Formula	Symmetry	Case	Functional	Remark	Result	experiment
SrO3	Aea2	+1.5% shear strain between [100] and [010]	BLYP	-	mean electronic relative permittivity 2.985; long-wavelength refractive index (mean over directions) 1.728	-
Ba4OP2	Cmce, no. 64	+1% isotropic strain within the (001) plane	DFT (PBEsol)	doubtful	mean electronic relative permittivity 8.428; long-wavelength refractive index (mean over directions) 2.903	-
ordered Cd0.2Zn0.8S0.6Se0.4	R3m, no. 160	with the lattice vectors of MgZn4S3Se2	r2SCAN+D3(BJ)-ATM	-	mean electronic relative permittivity 5.813; long-wavelength refractive index (mean over directions) 2.411	-
Lu2O6PdZn	R-3, no. 148	-	DFT (PBEsol)	-	mean electronic relative permittivity 6.939; long-wavelength refractive index (mean over directions) 2.634	-
Mg4AlGa3As4O4	P1	-	r2SCAN+D3(BJ)	-	mean electronic relative permittivity 7.061; long-wavelength refractive index (mean over directions) 2.657	-
CsCl-type potassium hydride	-	-	r2SCAN meta-GGA	-	mean electronic relative permittivity 2.896; long-wavelength refractive index (mean over directions) 1.702; birefringence (extraordinary less ordinary index) 0.000	KH (Fm-3m): refractive index 1.453 (at 589 nm, 298 K)
Cs2PbI2At2	I4/mmm	at 1.5 GPa	AK13	-	mean electronic relative permittivity 3.918; long-wavelength refractive index (mean over directions) 1.979	-
BeNaSb	P63/mmc, no. 194	-	r2SCAN+D3(BJ)	-	mean electronic relative permittivity 8.714; long-wavelength refractive index (mean over directions) 2.952	-
ordered K0.5Na0.5ZnP	P-3m1, no. 164	-	SOGGA	doubtful	mean electronic relative permittivity 8.643; long-wavelength refractive index (mean over directions) 2.940	-
ordered Zn0.5Cd0.5SiGeO5	C2, no. 5	-	AK13	-	mean electronic relative permittivity 3.268; long-wavelength refractive index (mean over directions) 1.808	-
Al4As6BGa	Cm, no. 8	with the lattice vectors of GaAl4BP6	r2SCAN meta-GGA	doubtful	mean electronic relative permittivity 9.048; long-wavelength refractive index (mean over directions) 3.008	-
CN4Si3	Pm, no. 6	-	r2SCAN meta-GGA	-	mean electronic relative permittivity 5.190; long-wavelength refractive index (mean over directions) 2.278	-
O4PdTe	C2/c, no. 15	-	DFT (PBEsol)	doubtful	mean electronic relative permittivity 6.381; mean lattice thermal conductivity at 300 K 9.309 W/(m K); mean lattice thermal conductivity at 300 K with a single isotope of each element 9.436 W/(m K); long-wavelength refractive index (mean over directions) 2.526	-
Na4ZnP2	R-3m	-	DFT (PBEsol)	doubtful	mean electronic relative permittivity 5.736; long-wavelength refractive index (mean over directions) 2.395	-
ordered Cs0.5Na0.5ZnP	P-3m1, no. 164	-	DFT (PBEsol)	doubtful	mean electronic relative permittivity 9.142; mean lattice thermal conductivity at 300 K 2.869 W/(m K); lattice thermal conductivity across the c axis at 300 K 3.918 W/(m K); lattice thermal conductivity along the c axis at 300 K 0.770 W/(m K); mean lattice thermal conductivity at 300 K with a single isotope of each element 2.933 W/(m K); long-wavelength refractive index (mean over directions) 3.023	-
BiRbSr	P4/nmm, no. 129	-	DFT (PBEsol)	doubtful	mean electronic relative permittivity 7.135; long-wavelength refractive index (mean over directions) 2.671	-
Br2Cl2KNa2Tl	P2/m, no. 10	-	DFT (PBEsol)	-	mean electronic relative permittivity 3.169; long-wavelength refractive index (mean over directions) 1.780	-
AlN3Sc2	P21/m, no. 11	-	AK13	doubtful	mean electronic relative permittivity 7.904; long-wavelength refractive index (mean over directions) 2.811	-
ordered Ga0.5Al0.5Sb	Pmm2, no. 25	-	r2SCAN+D3(BJ)-ATM	doubtful	mean electronic relative permittivity 12.24; long-wavelength refractive index (mean over directions) 3.499	-
AsFTe	P63mc, no. 186	-	DFT (PBEsol)	-	mean electronic relative permittivity 10.89; long-wavelength refractive index (mean over directions) 3.300	-
MgSc2SnO6	R3	-	r2SCAN+D3(BJ)-ATM	-	mean electronic relative permittivity 3.987; long-wavelength refractive index (mean over directions) 1.997; birefringence (extraordinary less ordinary index) -0.054	-
MgIn2SiO6	R-3	-	DFT (PBEsol)	-	mean electronic relative permittivity 4.351; long-wavelength refractive index (mean over directions) 2.086; birefringence (extraordinary less ordinary index) -0.056	-
GeK2Na2O4	C2/m, no. 12	with the lattice vectors of K2Na2SnO4	r2SCAN meta-GGA	doubtful	mean electronic relative permittivity 3.463; long-wavelength refractive index (mean over directions) 1.861	-
strontium arsenide (Sr3As2)	P-3m1, no. 164	-	DFT (PBEsol)	doubtful	mean electronic relative permittivity 8.896; long-wavelength refractive index (mean over directions) 2.982	-
ordered Cs0.5K0.5NaTe	P4mm, no. 99	-	r2SCAN meta-GGA	-	mean electronic relative permittivity 3.910; long-wavelength refractive index (mean over directions) 1.977; birefringence (extraordinary less ordinary index) -0.020	-
SrCa2PbTeSe3	Pm	-	DFT (PBEsol)	-	mean electronic relative permittivity 7.453; long-wavelength refractive index (mean over directions) 2.730	-
Hf2O7Pb2Sr	I4/mmm, no. 139	-	HLE16	-	mean electronic relative permittivity 4.863; long-wavelength refractive index (mean over directions) 2.205; birefringence (extraordinary less ordinary index) 0.018	-
AlC2CsO4S2	P-1, no. 2	-	DFT (PBEsol)	-	mean electronic relative permittivity 3.294; long-wavelength refractive index (mean over directions) 1.815	-
AgAl2CuS4	I-42m, no. 121	-	SOGGA11	doubtful	mean electronic relative permittivity 6.679; long-wavelength refractive index (mean over directions) 2.584	-
AsF8PTl2	C2, no. 5	-	r2SCAN meta-GGA	-	mean electronic relative permittivity 2.584; long-wavelength refractive index (mean over directions) 1.607	-
Cd2SnTe3	Pmn21, no. 31	-	DFT (PBEsol)	doubtful	mean electronic relative permittivity 9.119; long-wavelength refractive index (mean over directions) 3.020	-
ordered Cs0.5Na0.5MgAs	P4mm, no. 99	-	DFT (PBEsol)	doubtful	mean electronic relative permittivity 7.580; long-wavelength refractive index (mean over directions) 2.753	-